Calculated properties

CdTl₂O₂ (R3̄m) by an optimally tuned hybrid (PBE-based, with a spin-orbit correction) → computed difference between the minimum direct gap and the fundamental gap with the optimally tuned hybrid functional 0.86 eV
OsSi₂P₄ (Cm) by an optimally tuned hybrid (PBE-based, with a spin-orbit correction) → computed difference between the minimum direct gap and the fundamental gap with the optimally tuned hybrid functional 1.03 eV
K₂ZrO₄ (Pbcn) by an optimally tuned hybrid (PBE-based, with a spin-orbit correction) → computed difference between the minimum direct gap and the fundamental gap with the optimally tuned hybrid functional 0.00 eV
Sr4CuSbTe3 (P63/mmc) by an optimally tuned hybrid (PBE-based, with a spin-orbit correction) → computed difference between the minimum direct gap and the fundamental gap with the optimally tuned hybrid functional 0.87 eV
Sr3SnS (Pnma) by an optimally tuned hybrid (PBE-based, with a spin-orbit correction) → computed difference between the minimum direct gap and the fundamental gap with the optimally tuned hybrid functional 0.00 eV
InPO₄ (I4₁/amd) by an optimally tuned hybrid (PBE-based, with a spin-orbit correction) → computed difference between the minimum direct gap and the fundamental gap with the optimally tuned hybrid functional 0.00 eV
VCuTl₂Se₄ (C2) by an optimally tuned hybrid (PBE-based, with a spin-orbit correction) → computed difference between the minimum direct gap and the fundamental gap with the optimally tuned hybrid functional 0.43 eV
MgCaTeSe (P2₁/m) by an optimally tuned hybrid (PBE-based, with a spin-orbit correction) → computed difference between the minimum direct gap and the fundamental gap with the optimally tuned hybrid functional 0.03 eV